Task: estimate the r2SCAN ΔSCF on r2SCAN+rVV10 geometries result for a surface Zn atom (bonded to 3 O, and to 3 F of the adsorbate; 1.5 Å below the adsorbate-free surface's top heavy atom) beside reacted MoF6 (turned into F6MoO (with O from the slab, on Zn)) on ZnO(10$\bar{1}$0) (wurtzite), hydroxylated, with 3.0 terminal OH/nm², 3.0 bridging OH/nm² and 3.0 H$_2$O/nm² (surface concentration Γ = 0.75 nm⁻²) (remark: its lab check passed, but had no case like this; its calibration, in a metal, may not carry over; other products may be lower).
Answer: binding energy E$_b$ of the zinc 2p3/2 level with respect to the vacuum level of the surface without adsorbates (calibrated to one measured line) 1025.94 eV

Q: What does r2SCAN ΔSCF on r2SCAN+rVV10 geometries give for a surface Zn atom (bonded to 3 S, and to N of the adsorbate; level with the adsorbate-free surface's top heavy atom) beside intact adsorbed SiMe3(NMe2) on bare zinc-blende ZnS(110) (coverage 0.82 per nm²) (remark: its lab check passed, but had no case like this; its calibration, in a metal, may not carry over)?
A: The binding energy E$_b$ of the zinc 2p3/2 level with respect to the vacuum level of the surface without adsorbates (calibrated to one measured line) is 1027.09 eV.